DFT-PBEsol gives MgSn2HgTe4 [P2/m] a bulk elastic modulus of 50 GPa.

PET-MAD-S 1.6 (machine-learned potential) gives Hf6W3Pd2Au [Cmmm] a bulk elastic modulus of 144 GPa.